Computed values

r²SCAN gives Sr2InGa2 [C2/m] an avg. Bader vol. (Sr) of 21.9 Å³, an avg. Bader vol. (In) of 31.7 Å³ and an avg. Bader vol. (Ga) of 33.1 Å³. r²SCAN predicts that Au2S [Cmcm] has an avg. Bader vol. (Au) of 26.0 Å³ and an avg. Bader vol. (S) of 19.6 Å³.